Calculated properties

DFT (PBEsol) gives Ni4ZnAl3 intermetallic (P4/mmm, #123) a lowest optical phonon at the zone centre (negative if imaginary) of 114.0 cm⁻¹.

HSE06 hybrid DFT predicts that a neutral W vacancy in W3Ni2N (P4132) (24-atom cell) has a density of states within about 0.4 eV of the Fermi level of 0.481 states/eV per atom.

HSE06 hybrid DFT predicts that Pb5SSe2Te2(100) (I4mm, #107) (9.3 Å film) has a surface energy of 0.2 J/m².

DFT (PBEsol) gives the (110) facet of YZr4Ru5 intermetallic (P4/mmm, #123) (9.2 Å film) a work function of 4.1 eV.

DFT-LDA gives the (101) surface of Pt4AgZn5 (P4/mmm) (8.4 Å film) a work function of 4.4 eV.

r2SCAN meta-GGA predicts that arsenic replacing oxygen (next to 4 Ca) in calcium pyrotantalate (Fd-3m, #227) (1 in 28) has a lattice constant a of 10.57 Å, a mean distance from the doped site to its 4 nearest neighbours of 2.611 Å and a change in volume per atom of 3.418 %.

r2SCAN meta-GGA predicts that Ta3RhPt2 intermetallic (P4/mmm, #123) has a bulk modulus of 262 GPa.

TASK gives the (110) facet of tantalum iridium aluminum antimonide Ta2Ir2AlSb (I-42d, #122) (6.4 Å film) a work function of 4.0 eV.

DFT-LDA gives phosphorus replacing sulfur (next to 4 Zn) in MgZn5S3Te3 (P3m1, #156) (1 in 9) a calculated widest gap near the Fermi level of 0.881 eV and a calculated gap between filled and empty levels of 0.000 eV.

r2SCAN meta-GGA predicts that the (001) facet of Li2CuSn2 intermetallic (I41/amd, #141) (9.6 Å film) has a mean distance to the nearest neighbour of 2.623 Å, a distance between the film's outermost nuclei of 8.071 Å and a shortest distance between two atoms of 2.551 Å.

DFT (PBEsol) predicts that the cesium chromium telluride CsCrTe2 (R-3m, #166) has an elastic Debye temperature of 199.5 K.

HSE06 hybrid DFT gives Ta4Pt intermetallic (I4/m, #87) a density of states within about 0.4 eV of the Fermi level of 0.576 states/eV per atom.